Computed values

[r²SCAN+rVV10] Si(100)-(2×1):Br with one Br on each dimer atom, etch step (*Si)2SiBr2 + Br(g) → (*Si)SiBr3 + *Si• (Br• breaking the Si-Si back bond; once the site has reacted with 1 Br2), surface area of 1.18 nm² per cell (remark: includes the strain of a crowded layer; one ligand starts as a bridge to another atom; other bonds change too; the saddle covers only part of the step): r(Si-Br) at the TS, bond formed = 2.78 Å, Si–Si distance at the saddle point, bond broken by the reaction = 2.37 Å, lower bound on the imaginary frequency of the transition state = 172 cm⁻¹
[r²SCAN+rVV10] OH/4H-SiC(0001) (1 OH per surface Si site), etch step (*C)3Si(OH) + HBr(g) → (*C)3SiBr + H2O(g) (HBr replacing OH), simulation cell of 0.98 nm² (remark: on the hexagonally stacked one of this polytype's two terraces; the saddle covers only a later part of the step; the saddle may be that of another motion): Si-Br distance at the transition state (a bond that the reaction forms) = 4.84 Å, O-H distance at the transition state (a bond that the reaction forms) = 0.98 Å, bromine–hydrogen separation in the transition state for the bond that breaks = 2.16 Å, silicon–oxygen separation in the transition state for the bond that breaks = 3.82 Å